Calculated properties

ωB97M-V//ωB97X-D3(BJ) run on gaseous Fe(chd)(CO)2, name: dicarbonyl(1,3-cyclohexadiene)iron (remark: a ground state's spin is unsure) finished: Fe 3d character of the orbital vacated on vertical ionization = 81 %, C 2p character of the orbital vacated on vertical ionization = 11 %, O 2p character of the orbital vacated on vertical ionization = 5 %, RMS radius of the orbital vacated by vertical ionization = 1.2 angstrom